Calculated properties

WTiSi (space group P4/nmm) by DFT-r2SCAN -> V/N 15.6 Å³/atom
TaBaN2 (space group R-3m) by DFT-r2SCAN -> V/N 14.4 Å³/atom
Rh2Ti2AsP (space group P-4m2) by optB86b-vdW -> V/N 16.2 Å³/atom
Sn2S2SeTe (space group P1) by HSE06+D3(BJ) -> V/N 24.6 Å³/atom